DFT results

crystal, system, theory, remark, energy of the solute at its most stable segregation site minus that on a substitutional site in bulk CoSi2 [eV]
Ti substituting for Si at the coincidence interface of Si-terminated CoSi2(111) with Ti(0001), "one solute atom per 0.86 nm², matched at 7:12 surface cells, rotated by 10.9°, Ti strained by -2.2% and -2.2%", GGA-PBEsol, "not checked against measurements; an idealized interface, with no sites tried inside the Ti; the partner has distorted; the interface was relaxed in a higher electronic state", -0.37